crystal & space group & theory & result \\
\hline
BaGeTeO6 & P312 & r²SCAN & modulus of the germanium nuclear quadrupole coupling e²Qq/h 3.99 MHz; highest pure quadrupole resonance frequency of germanium 0.664 MHz; zz component of the Te electric-field-gradient tensor in its principal axis system 2.40 ×10²¹ V/m²; asymmetry parameter η of the Te EFG tensor 0.00; zz component of the O electric-field-gradient tensor in its principal axis system 10.1 ×10²¹ V/m²; asymmetry parameter η of the O EFG tensor 0.79 \\
tetragonal MgZrCoRh & P4mm & r²SCAN & density of states at the Fermi energy 0.34 per eV per atom \\
monoclinic KDy$_2$Cl$_7$ & P2$_1$/c & r²SCAN+rVV10 & zz component of the K electric-field-gradient tensor in its principal axis system 0.85 ×10²¹ V/m²; asymmetry parameter η of the K EFG tensor 0.63; modulus of the potassium nuclear quadrupole coupling e²Qq/h 1.24 MHz; highest pure quadrupole resonance frequency of potassium 0.657 MHz \\
monoclinic C$_4$H$_8$GeO$_8$ & P2$_1$/c & r²SCAN+rVV10 shifted to the HSE06 gap & refractive index at 589 nm in a direction 33° from the a axis 1.57; refractive index along the b axis at 589 nm 1.64; 589 nm refractive index for polarization 47° off the c-axis 1.65 \\